Simulation summary

KCr2Si2O8 (space group Cm) was studied in r2SCAN, where its crystal density equals 4.23 g/cc and its cohesive energy equals 5.62 eV per atom. Within r2SCAN, a (1 0 0)-oriented surface of B2 TiZn (space group Pm-3m, #221) is found to have an E$_{surf}$ of 2.2 J/m2. Ag4MoO5 (space group I-4) was studied in r2SCAN, where its formation energy per atom equals -0.9 eV per atom. Within r²SCAN+U, NiUO$_4$ (space group I-4m2, #119) is found to have a formation energy per atom of -2.5 eV per atom. TiFe$_2$BeP (space group P4/nmm, #129) was studied in r²SCAN+rVV10 (remark: the magnetic order is undecided), where its maximum local moment m$_{max}$ equals 2.46 Bohr magnetons, its magnetic polarization J equals 0.00 T, its modulus of the electron spin polarization P(E$_F$) equals 0.0 % and its energy advantage of parallel spin alignment over the best alternative arrangement equals -3 meV per magnetic atom. Within r2SCAN, LaNi$_4$B$_4$ (space group P4$_2$/n, #86) is found to have a crystal density of 7.05 g/cc, a cohesive energy of 5.66 eV per atom and a total density of states (TDOS) at E$_F$ of 0.33 per eV per atom. Within r2SCAN, Co3SnGeS2 (space group R-3m) is found to have a formation energy per atom of -0.2 eV per atom. Within r²SCAN+rVV10, RbLuTeS (space group R3m) is found to have a crystal density of 5.77 g/cc, a ΔE vs. competing phases of 44 meV/atom and a cohesive energy of 4.55 eV per atom. RbNaV$_2$O$_6$ (space group C2/c, #15) was studied in r2SCAN, where its formation energy per atom equals -2.5 eV per atom. Within r2SCAN, Nb$_3$Ni$_4$Sb$_4$ (space group P-43m, #215) is found to have a mismatch between the occupied parts of the Ni d band and the copper d band of 0.12 eV. Within PBE, TbNiSi (space group Pnma, #62) (remark: 4f moments left out) is found to have a magnetic moment of 0.0 Bohr magnetons per atom. Within HSE06, zinc-blende GaP (space group F-43m) is found to have a computed minimum direct band gap of 2.72 eV, a crystal density of 4.09 g/cc and a ΔE vs. competing phases of -453 meV/atom. When GaP (F-43m) is measured, the smallest direct gap is 2.78 eV (zincblende, 300 K, at zone centre) and the density is 4.13 g/cm³ (theoretical density). silver pyrosilicate (space group P2/c, #13) was studied in r2SCAN, where its formation energy per atom equals -1.3 eV per atom. Within PBE, lutetium sulfide (space group Pnma, #62) is found to have a modulus of elasticity in shear of 43 GPa and an elastic modulus (E) of 110 GPa. Tl3PS4 (space group I-43m) was studied in r2SCAN, where its formation energy per atom equals -0.5 eV per atom. Within r²SCAN+rVV10, YBiCl$_6$ (space group P-6, #174) is found to have a crystal density of 4.37 g/cc, a ΔE vs. competing phases of 4 meV/atom and a cohesive energy of 3.80 eV per atom.